DFT results

formula  space group  theory  result
Nb2Ir2GaSb  I-42d  DFT (r2SCAN)  rms vibrational amplitude of niobium along a single axis at T = 0 K 0.032 angstrom; rms vibrational amplitude of iridium along a single axis at T = 0 K 0.027 angstrom; rms vibrational amplitude of gallium along a single axis at T = 0 K 0.039 angstrom; rms vibrational amplitude of antimony along a single axis at T = 0 K 0.031 angstrom
Hg<sub>3</sub>(BO<sub>3</sub>)<sub>2</sub>  R-3c  r²SCAN+rVV10  rms vibrational amplitude of mercury along a single axis at T = 0 K 0.037 angstrom; rms vibrational amplitude of boron along a single axis at T = 0 K 0.055 angstrom; rms vibrational amplitude of oxygen along a single axis at T = 0 K 0.062 angstrom
yttrium bismuth iron oxide YBi<sub>2</sub>FeO<sub>6</sub>  R3  r²SCAN+U  rms vibrational amplitude of yttrium along a single axis at T = 0 K 0.036 angstrom; rms vibrational amplitude of bismuth along a single axis at T = 0 K 0.034 angstrom; rms vibrational amplitude of iron along a single axis at T = 0 K 0.040 angstrom; rms vibrational amplitude of oxygen along a single axis at T = 0 K 0.061 angstrom
strontium platinum oxide Sr<sub>3</sub>PtO<sub>6</sub>  R-3  DFT (r2SCAN)  rms vibrational amplitude of strontium along a single axis at T = 0 K 0.040 angstrom; rms vibrational amplitude of platinum along a single axis at T = 0 K 0.027 angstrom; rms vibrational amplitude of oxygen along a single axis at T = 0 K 0.059 angstrom
calcium scandium iridium oxide CaScIrO<sub>6</sub>  P-31c  DFT (r2SCAN)  rms vibrational amplitude of calcium along a single axis at T = 0 K 0.050 angstrom; rms vibrational amplitude of scandium along a single axis at T = 0 K 0.046 angstrom; rms vibrational amplitude of iridium along a single axis at T = 0 K 0.029 angstrom; rms vibrational amplitude of oxygen along a single axis at T = 0 K 0.058 angstrom
half-Heusler ScPdBi  F-43m  DFT (r2SCAN)  rms vibrational amplitude of scandium along a single axis at T = 0 K 0.046 angstrom; rms vibrational amplitude of palladium along a single axis at T = 0 K 0.038 angstrom; rms vibrational amplitude of bismuth along a single axis at T = 0 K 0.031 angstrom
barium copper indium fluoride BaCuInF<sub>7</sub>  C2/c  DFT (r2SCAN)  rms vibrational amplitude of barium along a single axis at T = 0 K 0.040 angstrom; rms vibrational amplitude of copper along a single axis at T = 0 K 0.045 angstrom; rms vibrational amplitude of indium along a single axis at T = 0 K 0.037 angstrom; rms vibrational amplitude of fluorine along a single axis at T = 0 K 0.068 angstrom
defect chalcopyrite CdAl<sub>2</sub>Te<sub>4</sub>  I-4  r²SCAN+rVV10  rms vibrational amplitude of cadmium along a single axis at T = 0 K 0.047 angstrom; rms vibrational amplitude of aluminum along a single axis at T = 0 K 0.055 angstrom; rms vibrational amplitude of tellurium along a single axis at T = 0 K 0.042 angstrom
RhSi<sub>2</sub>O(PO<sub>4</sub>)<sub>3</sub>  P321  DFT (r2SCAN)  rms vibrational amplitude of rhodium along a single axis at T = 0 K 0.032 angstrom; rms vibrational amplitude of silicon along a single axis at T = 0 K 0.041 angstrom; rms vibrational amplitude of phosphorus along a single axis at T = 0 K 0.040 angstrom; rms vibrational amplitude of oxygen along a single axis at T = 0 K 0.060 angstrom
Cu2Al2Se3S  C2  DFT (r2SCAN)  rms vibrational amplitude of copper along a single axis at T = 0 K 0.054 angstrom; rms vibrational amplitude of aluminum along a single axis at T = 0 K 0.052 angstrom; rms vibrational amplitude of selenium along a single axis at T = 0 K 0.042 angstrom; rms vibrational amplitude of sulfur along a single axis at T = 0 K 0.050 angstrom
L10-ordered FeAu  -  DFT (r2SCAN)  rms vibrational amplitude of iron along a single axis at T = 0 K 0.046 angstrom; rms vibrational amplitude of gold along a single axis at T = 0 K 0.033 angstrom
MgInCr4Se8  F-43m  DFT (r2SCAN)  rms vibrational amplitude of magnesium along a single axis at T = 0 K 0.058 angstrom; rms vibrational amplitude of indium along a single axis at T = 0 K 0.040 angstrom; rms vibrational amplitude of chromium along a single axis at T = 0 K 0.044 angstrom; rms vibrational amplitude of selenium along a single axis at T = 0 K 0.042 angstrom
YMnO3  P63cm  r²SCAN+U  rms vibrational amplitude of yttrium along a single axis at T = 0 K 0.034 angstrom; rms vibrational amplitude of manganese along a single axis at T = 0 K 0.040 angstrom; rms vibrational amplitude of oxygen along a single axis at T = 0 K 0.053 angstrom
calcium aluminum silicide CaAl<sub>2</sub>Si<sub>2</sub>  P-3m1  DFT (r2SCAN)  rms vibrational amplitude of calcium along a single axis at T = 0 K 0.053 angstrom; rms vibrational amplitude of aluminum along a single axis at T = 0 K 0.054 angstrom; rms vibrational amplitude of silicon along a single axis at T = 0 K 0.051 angstrom
Ba<sub>2</sub>Mn<sub>3</sub>As<sub>2</sub>O<sub>2</sub>  I4/mmm  DFT (r2SCAN)  rms vibrational amplitude of barium along a single axis at T = 0 K 0.037 angstrom; rms vibrational amplitude of manganese along a single axis at T = 0 K 0.046 angstrom; rms vibrational amplitude of arsenic along a single axis at T = 0 K 0.042 angstrom; rms vibrational amplitude of oxygen along a single axis at T = 0 K 0.064 angstrom
PbBiO2Cl  Cmcm  DFT (r2SCAN)  rms vibrational amplitude of lead along a single axis at T = 0 K 0.035 angstrom; rms vibrational amplitude of bismuth along a single axis at T = 0 K 0.032 angstrom; rms vibrational amplitude of oxygen along a single axis at T = 0 K 0.059 angstrom; rms vibrational amplitude of chlorine along a single axis at T = 0 K 0.068 angstrom
magnesium ruthenium oxide Mg<sub>2</sub>RuO<sub>4</sub>  P4<sub>1</sub>22  DFT (r2SCAN)  rms vibrational amplitude of magnesium along a single axis at T = 0 K 0.049 angstrom; rms vibrational amplitude of ruthenium along a single axis at T = 0 K 0.030 angstrom; rms vibrational amplitude of oxygen along a single axis at T = 0 K 0.052 angstrom
simmonsite Na<sub>2</sub>LiAlF<sub>6</sub>  -  DFT (r2SCAN)  rms vibrational amplitude of sodium along a single axis at T = 0 K 0.068 angstrom; rms vibrational amplitude of lithium along a single axis at T = 0 K 0.087 angstrom; rms vibrational amplitude of aluminum along a single axis at T = 0 K 0.045 angstrom; rms vibrational amplitude of fluorine along a single axis at T = 0 K 0.063 angstrom
FrCmCl4  P-1  r²SCAN+rVV10  rms vibrational amplitude of francium along a single axis at T = 0 K 0.045 angstrom; 1D u<sub>rms</sub>(Cm) at 0 K 0.036 angstrom; rms vibrational amplitude of chlorine along a single axis at T = 0 K 0.063 angstrom
NiIr7  Fm-3m  DFT (r2SCAN)  rms vibrational amplitude of nickel along a single axis at T = 0 K 0.040 angstrom; rms vibrational amplitude of iridium along a single axis at T = 0 K 0.026 angstrom
RbSnSe₂S  P-1  r²SCAN+rVV10  rms vibrational amplitude of rubidium along a single axis at T = 0 K 0.060 angstrom; rms vibrational amplitude of tin along a single axis at T = 0 K 0.041 angstrom; rms vibrational amplitude of selenium along a single axis at T = 0 K 0.051 angstrom; rms vibrational amplitude of sulfur along a single axis at T = 0 K 0.059 angstrom
ε-Bi<sub>2</sub>O<sub>3</sub>  -  DFT (r2SCAN)  rms vibrational amplitude of bismuth along a single axis at T = 0 K 0.034 angstrom; rms vibrational amplitude of oxygen along a single axis at T = 0 K 0.063 angstrom
thulium hydride TmH<sub>2</sub>  Fm-3m  DFT (r2SCAN)  rms vibrational amplitude of thulium along a single axis at T = 0 K 0.031 angstrom; rms vibrational amplitude of hydrogen along a single axis at T = 0 K 0.126 angstrom
hematite (Fe<sub>2</sub>O<sub>3</sub>)  -  r²SCAN+U  rms vibrational amplitude of iron along a single axis at T = 0 K 0.038 angstrom; rms vibrational amplitude of oxygen along a single axis at T = 0 K 0.053 angstrom
silver chromium zirconium sulfide AgCrZrS<sub>4</sub>  Imma  DFT (r2SCAN)  rms vibrational amplitude of silver along a single axis at T = 0 K 0.047 angstrom; rms vibrational amplitude of chromium along a single axis at T = 0 K 0.044 angstrom; rms vibrational amplitude of zirconium along a single axis at T = 0 K 0.046 angstrom; rms vibrational amplitude of sulfur along a single axis at T = 0 K 0.051 angstrom
ordered Mg<sub>0.5</sub>Cd<sub>0.25</sub>Zn<sub>0.25</sub>S  I-42m  DFT (r2SCAN)  rms vibrational amplitude of magnesium along a single axis at T = 0 K 0.059 angstrom; rms vibrational amplitude of cadmium along a single axis at T = 0 K 0.045 angstrom; rms vibrational amplitude of zinc along a single axis at T = 0 K 0.049 angstrom; rms vibrational amplitude of sulfur along a single axis at T = 0 K 0.053 angstrom
bismuth aluminum oxide Bi<sub>2</sub>Al<sub>4</sub>O<sub>9</sub>  Pbam  DFT (r2SCAN)  rms vibrational amplitude of bismuth along a single axis at T = 0 K 0.030 angstrom; rms vibrational amplitude of aluminum along a single axis at T = 0 K 0.042 angstrom; rms vibrational amplitude of oxygen along a single axis at T = 0 K 0.054 angstrom
niobium nickel silicide NbNiSi  Pnma  DFT (r2SCAN)  rms vibrational amplitude of niobium along a single axis at T = 0 K 0.033 angstrom; rms vibrational amplitude of nickel along a single axis at T = 0 K 0.040 angstrom; rms vibrational amplitude of silicon along a single axis at T = 0 K 0.044 angstrom
Ca3FeN3  P63/m  DFT (r2SCAN)  rms vibrational amplitude of calcium along a single axis at T = 0 K 0.048 angstrom; rms vibrational amplitude of iron along a single axis at T = 0 K 0.039 angstrom; rms vibrational amplitude of nitrogen along a single axis at T = 0 K 0.060 angstrom
hafnium ruthenium telluride HfRuTe  F-43m  DFT (r2SCAN)  rms vibrational amplitude of hafnium along a single axis at T = 0 K 0.029 angstrom; rms vibrational amplitude of ruthenium along a single axis at T = 0 K 0.032 angstrom; rms vibrational amplitude of tellurium along a single axis at T = 0 K 0.031 angstrom
Li2SiO3  Cmc21  DFT (r2SCAN)  rms vibrational amplitude of lithium along a single axis at T = 0 K 0.081 angstrom; rms vibrational amplitude of silicon along a single axis at T = 0 K 0.041 angstrom; rms vibrational amplitude of oxygen along a single axis at T = 0 K 0.056 angstrom
CaSn2O5  P-1  DFT (r2SCAN)  rms vibrational amplitude of calcium along a single axis at T = 0 K 0.047 angstrom; rms vibrational amplitude of tin along a single axis at T = 0 K 0.032 angstrom; rms vibrational amplitude of oxygen along a single axis at T = 0 K 0.057 angstrom